Calculations on FeMnNi$_3$ in #63 (P = 5 GPa) with MEAM (force field) (remark: doubtful: it relaxed to a cell whose proportions differ from the given one's by over 8%) yield a mean atomic volume of 11 Å3/atom.

Calculations on ThNF in #166 with r2SCAN yield a Debye temperature from elastic constants of 355.6 K.

Calculations on Sn2Te in P63/mmc with BLYP (remark: doubtful) yield a D(E) averaged from about 0.2 eV below to about 0.2 eV above E$_F$ of 0.691 states/eV per atom.

With HSE06, we obtain for Cs$_2$La$_2$TeSe$_3$ in #156 (+3% equibiaxial strain in (11-20)) (remark: doubtful) a conduction-band effective mass of 0.56 m0.

Calculations on Cu$_9$In$_2$Ge in #123 (-1% equibiaxial strain in (110)) with optB88-vdW yield a D(E) averaged from about 0.4 eV below to about 0.4 eV above E$_F$ of 0.302 states/eV per atom.

Calculations on CoNi$_4$ in #166 (uniaxially strained by +2.4% along [0001], zero transverse strain) with SevenNet-l3i5 (machine-learned potential) yield an energy difference ΔE with respect to the unstrained lattice of 7.552 meV/atom and a σ (uniaxial, tension positive) of 9.130 GPa.

Calculations on Mo$_6$Co$_7$ μ phase (P = 4.5 GPa) with N12 yield a D(E) averaged from about 0.4 eV below to about 0.4 eV above E$_F$ of 1.215 states/eV per atom, a spin polarization around the Fermi energy of -4.39 % and a maximum local spin moment of 0.794 μ_B.

Calculations on InAl5PSb5 in P3m1 with vdW-DF2 yield a mean atomic volume of 32 Å3/atom.